Calculated properties

1. orthorhombic GaB2N3 in Imm2, S dopant on a N site (S(N)) (3-fold site), 1 out of 15: rSCAN (remark: doubtful: it includes the strain energy of another functional's geometry) substitution energy 4.79 eV
2. cubic SrTiO3 in Pm-3m, N substituting for O, 16.7% N: PBEsol net spin moment of the cell 0.986 μB, largest spin moment on one atom 0.530 μB
3. ZnTe in P63mc, neutral Te vacancy (site 1 of 3), 36-atom cell: PBEsol mean outward shift of the defect site's first shell of neighbours -0.107 Å, largest shift of a host atom 1.170 Å
4. trigonal ordered Sn0.5Ge0.5S2 in P3m1, Cl dopant on a S site (Cl(S)) (site 2 of 4), doped with 6.25% chlorine: r2SCAN+D3(BJ) calculated widest gap near the Fermi level 0.847 eV, calculated gap between filled and empty levels 0.000 eV
5. cubic Th3YN4 in Pm-3m: PBEsol density of states within about 0.4 eV of the Fermi level 0.376 states/eV per atom, shear modulus (Hill average) 97.47 GPa, Young's modulus (Hill average) 249.2 GPa, highest zone-centre vibration of the computed cell 373.5 cm⁻¹, Poisson's ratio (Hill average) 0.278, longitudinal speed of sound in a polycrystal 5.444 km/s
6. ZrSnTe4 in P2/m: PBE+D3(BJ) density of states within about 0.2 eV of the Fermi level 0.459 states/eV per atom
7. monoclinic ordered Sc0.75Al0.25N (010) in C2/m, 4.6 Å thick film: PET-MAD-S 1.6 (machine-learned potential) surface energy 3.19 J/m²
8. In2GaN2As in C2, O substituting for N (next to 2 Ga and 2 In), 1 in 10: PBEsol lattice constant a 5.266 Å, lattice constant b 15.44 Å, lattice constant c 3.724 Å, mean distance from the doped site to its 4 nearest neighbours 2.349 Å, change in volume per atom 1.958 %
9. orthorhombic SnZnAg6 in Pmm2, neutral Ag-on-Sn antisite defect (Ag(Sn)), supercell of 32 atoms: PBEsol mean outward shift of the defect site's first shell of neighbours -0.029 Å, largest shift of a host atom 0.045 Å
10. cubic PbGe in F-43m: PBE density of states within about 0.4 eV of the Fermi level 0.172 states/eV per atom
11. hexagonal InN, O dopant on a N site (O(N)), 1 out of 18: PBEsol+D3 (remark: doubtful: it includes the strain energy of another functional's geometry) substitution energy -2.16 eV
12. Co, thin film exposing the (0001) face, thickness of about 8 Å, with substitution of the outermost Co by Pd: RPBE work function 4.73 eV